- Ga4SeS3 in P3m1, -2.4% biaxial strain in the (0001) plane, other dimensions held: PBE0@PBE calculated energy gap 2.87 eV
- SrNiO2 in Cmcm, FM state: GGA-PBE calculated energy gap 0.00 eV
- barium chloride in Pnma: PBE+D3(BJ) calculated energy gap 5.03 eV
- Cu2CdSnO4 in P-3m1, at 16 GPa: PBEsol+D3(BJ) calculated energy gap 0.00 eV